Simulation summary

| Formula | Symmetry | Functional | Result |
|---|---|---|---|
| Sc3Pd2Al | No. 123 | DFT-r2SCAN | plasma frequency ωp 4.59 eV; √⟨v_F²⟩ 4.57 ×10⁵ m/s; figure of merit ρ0λ 12.2 ×10⁻¹⁶ Ω m²; minimum plasma energy ħω_p 3.38 eV; largest principal plasma frequency 5.09 eV; ρλ product along the best axis 10.7 ×10⁻¹⁶ Ω m² |
| TaZn8 | No. 139 | DFT-r2SCAN | plasma frequency ωp 4.70 eV; √⟨v_F²⟩ 5.53 ×10⁵ m/s; figure of merit ρ0λ 13.5 ×10⁻¹⁶ Ω m²; minimum plasma energy ħω_p 4.63 eV; largest principal plasma frequency 4.85 eV; ρλ product along the best axis 13.3 ×10⁻¹⁶ Ω m² |
| ZrCoZn3 | No. 11 | DFT-r2SCAN | plasma frequency ωp 2.39 eV; √⟨v_F²⟩ 2.58 ×10⁵ m/s; figure of merit ρ0λ 24.4 ×10⁻¹⁶ Ω m²; minimum plasma energy ħω_p 2.15 eV; largest principal plasma frequency 2.52 eV; ρλ product along the best axis 22.7 ×10⁻¹⁶ Ω m² |
| NiPtSi2 | No. 11 | DFT-r2SCAN | plasma frequency ωp 4.68 eV; √⟨v_F²⟩ 5.59 ×10⁵ m/s; figure of merit ρ0λ 14.2 ×10⁻¹⁶ Ω m²; minimum plasma energy ħω_p 4.16 eV; largest principal plasma frequency 5.13 eV; ρλ product along the best axis 12.5 ×10⁻¹⁶ Ω m² |
| TmMo6Se8 Chevrel phase | - | DFT-r2SCAN | plasma frequency ωp 1.26 eV; √⟨v_F²⟩ 1.55 ×10⁵ m/s; figure of merit ρ0λ 51.3 ×10⁻¹⁶ Ω m²; minimum plasma energy ħω_p 0.86 eV; largest principal plasma frequency 1.80 eV; ρλ product along the best axis 25.3 ×10⁻¹⁶ Ω m² |
| Sc4Co3Ag | No. 123 | DFT-r2SCAN | plasma frequency ωp 3.29 eV; √⟨v_F²⟩ 4.28 ×10⁵ m/s; figure of merit ρ0λ 21.4 ×10⁻¹⁶ Ω m²; minimum plasma energy ħω_p 1.15 eV; largest principal plasma frequency 3.95 eV; ρλ product along the best axis 15.3 ×10⁻¹⁶ Ω m² |
| PuNi3-type GdCo3 | - | DFT-r2SCAN | plasma frequency ωp 2.77 eV; √⟨v_F²⟩ 2.41 ×10⁵ m/s; figure of merit ρ0λ 19.7 ×10⁻¹⁶ Ω m²; minimum plasma energy ħω_p 2.50 eV; largest principal plasma frequency 2.90 eV; ρλ product along the best axis 18.0 ×10⁻¹⁶ Ω m² |
| Ca2Cu3Ga4 | No. 69 | DFT-r2SCAN | plasma frequency ωp 5.22 eV; √⟨v_F²⟩ 6.48 ×10⁵ m/s; figure of merit ρ0λ 12.7 ×10⁻¹⁶ Ω m²; minimum plasma energy ħω_p 5.07 eV; largest principal plasma frequency 5.35 eV; ρλ product along the best axis 12.4 ×10⁻¹⁶ Ω m² |
| NbMoB2 | No. 26 | DFT-r2SCAN | plasma frequency ωp 5.40 eV; √⟨v_F²⟩ 5.24 ×10⁵ m/s; figure of merit ρ0λ 9.95 ×10⁻¹⁶ Ω m²; minimum plasma energy ħω_p 5.04 eV; largest principal plasma frequency 5.88 eV; ρλ product along the best axis 8.99 ×10⁻¹⁶ Ω m² |
| NaAg2US4 | I-4m2 | DFT-r2SCAN | plasma frequency ωp 0.55 eV; √⟨v_F²⟩ 1.92 ×10⁵ m/s; figure of merit ρ0λ 390 ×10⁻¹⁶ Ω m²; minimum plasma energy ħω_p 0.02 eV; largest principal plasma frequency 0.68 eV; ρλ product along the best axis 260 ×10⁻¹⁶ Ω m² |
| Sc3Co2NiSn3 | No. 189 | DFT-r2SCAN | plasma frequency ωp 2.35 eV; √⟨v_F²⟩ 2.76 ×10⁵ m/s; figure of merit ρ0λ 27.2 ×10⁻¹⁶ Ω m²; minimum plasma energy ħω_p 1.78 eV; largest principal plasma frequency 3.20 eV; ρλ product along the best axis 16.0 ×10⁻¹⁶ Ω m² |
| Pd4TlSb2As | No. 44 | DFT-r2SCAN | plasma frequency ωp 4.78 eV; √⟨v_F²⟩ 6.62 ×10⁵ m/s; figure of merit ρ0λ 15.3 ×10⁻¹⁶ Ω m²; minimum plasma energy ħω_p 4.23 eV; largest principal plasma frequency 5.71 eV; ρλ product along the best axis 11.5 ×10⁻¹⁶ Ω m² |
| Fe3Ga2 | R-3m | DFT-r2SCAN | plasma frequency ωp 3.90 eV; √⟨v_F²⟩ 4.12 ×10⁵ m/s; figure of merit ρ0λ 15.9 ×10⁻¹⁶ Ω m²; minimum plasma energy ħω_p 3.60 eV; largest principal plasma frequency 4.46 eV; ρλ product along the best axis 13.0 ×10⁻¹⁶ Ω m² |
| La5Ru2Sn | No. 140 | DFT-r2SCAN | plasma frequency ωp 2.29 eV; √⟨v_F²⟩ 2.32 ×10⁵ m/s; figure of merit ρ0λ 23.6 ×10⁻¹⁶ Ω m²; minimum plasma energy ħω_p 2.05 eV; largest principal plasma frequency 2.40 eV; ρλ product along the best axis 21.9 ×10⁻¹⁶ Ω m² |
| Zr2Ni9Sb | P4/mmm | DFT-r2SCAN | plasma frequency ωp 1.94 eV; √⟨v_F²⟩ 2.25 ×10⁵ m/s; figure of merit ρ0λ 31.4 ×10⁻¹⁶ Ω m²; minimum plasma energy ħω_p 1.33 eV; largest principal plasma frequency 2.18 eV; ρλ product along the best axis 25.3 ×10⁻¹⁶ Ω m² |
| Pd4Cu5 | No. 139 | DFT-r2SCAN | plasma frequency ωp 5.95 eV; √⟨v_F²⟩ 6.15 ×10⁵ m/s; figure of merit ρ0λ 9.81 ×10⁻¹⁶ Ω m²; minimum plasma energy ħω_p 5.85 eV; largest principal plasma frequency 6.15 eV; ρλ product along the best axis 9.75 ×10⁻¹⁶ Ω m² |
| Y6PtSe2S3 | No. 12 | DFT-r2SCAN | plasma frequency ωp 2.82 eV; √⟨v_F²⟩ 3.90 ×10⁵ m/s; figure of merit ρ0λ 26.5 ×10⁻¹⁶ Ω m²; minimum plasma energy ħω_p 2.17 eV; largest principal plasma frequency 3.30 eV; ρλ product along the best axis 21.4 ×10⁻¹⁶ Ω m² |
| CsYbS2 | No. 166 | r²SCAN+rVV10 | plasma frequency ωp 0.62 eV; √⟨v_F²⟩ 1.03 ×10⁵ m/s; figure of merit ρ0λ 180 ×10⁻¹⁶ Ω m²; minimum plasma energy ħω_p 0.21 eV; largest principal plasma frequency 0.74 eV; ρλ product along the best axis 128 ×10⁻¹⁶ Ω m² |
| NbCuSi | P4/nmm | DFT-r2SCAN | plasma frequency ωp 2.45 eV; √⟨v_F²⟩ 4.73 ×10⁵ m/s; figure of merit ρ0λ 41.7 ×10⁻¹⁶ Ω m²; minimum plasma energy ħω_p 2.43 eV; largest principal plasma frequency 2.46 eV; ρλ product along the best axis 41.0 ×10⁻¹⁶ Ω m² |
| MgRhZn4 | No. 216 | DFT-r2SCAN | plasma frequency ωp 5.06 eV; √⟨v_F²⟩ 6.30 ×10⁵ m/s; figure of merit ρ0λ 12.4 ×10⁻¹⁶ Ω m² |
| Ca2Ni3AlP4 | No. 115 | DFT-r2SCAN | plasma frequency ωp 3.10 eV; √⟨v_F²⟩ 4.52 ×10⁵ m/s; figure of merit ρ0λ 25.5 ×10⁻¹⁶ Ω m²; minimum plasma energy ħω_p 1.92 eV; largest principal plasma frequency 3.55 eV; ρλ product along the best axis 20.5 ×10⁻¹⁶ Ω m² |
| BaSrPt2 | P-6m2 | DFT-r2SCAN | plasma frequency ωp 1.62 eV; √⟨v_F²⟩ 3.77 ×10⁵ m/s; figure of merit ρ0λ 85.0 ×10⁻¹⁶ Ω m²; minimum plasma energy ħω_p 1.39 eV; largest principal plasma frequency 1.99 eV; ρλ product along the best axis 59.9 ×10⁻¹⁶ Ω m² |
| Li4NbO4 | No. 87 | DFT-r2SCAN | plasma frequency ωp 3.17 eV; √⟨v_F²⟩ 11.6 ×10⁵ m/s; figure of merit ρ0λ 56.4 ×10⁻¹⁶ Ω m²; minimum plasma energy ħω_p 0.08 eV; largest principal plasma frequency 5.49 eV; ρλ product along the best axis 18.8 ×10⁻¹⁶ Ω m² |
| Ca2CuZn4Ga3 | No. 115 | DFT-r2SCAN | plasma frequency ωp 5.83 eV; √⟨v_F²⟩ 7.63 ×10⁵ m/s; figure of merit ρ0λ 11.7 ×10⁻¹⁶ Ω m²; minimum plasma energy ħω_p 5.27 eV; largest principal plasma frequency 6.09 eV; ρλ product along the best axis 10.2 ×10⁻¹⁶ Ω m² |